Formula & Space group & System & Functional & Energy difference ΔE with respect to the unstrained lattice [meV atom⁻¹] & Axial stress under uniaxial loading (tensile positive) [GPa] \\
\hline
LaMoN3 & Pmc21 & +1.6% uniaxial strain along [010], other dimensions held & PBEsol & 2.931 & 4.454 \\